First-principles data

compound  space group  case  functional  average volume per atom [Å^3/atom]
tetragonal TiMoCu  P4/nmm, no. 129  -  HSE06  14
tetragonal Sc₃TiPt₂  P4/mmm, no. 123  -  r2SCAN  19
monoclinic Ga₂AlInPAs₃  Pm, no. 6  superlattice with 1/1 periodicity  HSE06  23
orthorhombic TiTaCo  Fmmm, no. 69  -  MACE-MPA-0 (machine-learned potential)  15